compound	functional	Co-C distance in the transition state (breaking bond) [Å]	magnitude of the transition state's imaginary frequency (rigid slab) [cm-1]	net Bader charge on the adsorbate in the transition state [e]	zero-point correction to the forward barrier [eV]
the reaction Co(CH2CCH2)(CO)2* → Co(CO)2* + CH2CCH2* on Co(0001)	rev-vdW-DF2	2.45	125	-1.32	-0.02